DFT results

Formula & Space group & Functional & Magnetic moment per atom [μB/atom] \\
\hline
tetragonal MgHg2ZnS4 & I-4 & r2SCAN & 0.0 \\
monoclinic K2Ti3O7 & P2_1/m & r2SCAN+rVV10 & 0.0 \\
cubic PdSe2 & - & r2SCAN+rVV10 & 0.0 \\
NaBiSn2Te4 & C2/m & r2SCAN & 0.0 \\
trigonal LaThN2Br & P3m1 & r2SCAN+rVV10 & 0.0 \\
monoclinic GaSeCl & P2_1/m & r2SCAN+D4 & 0.0 \\
rhombohedral PdAuAl4 & R-3m & r2SCAN & 0.0 \\
cubic ScTaOs2 & Fm-3m & r2SCAN & 0.0 \\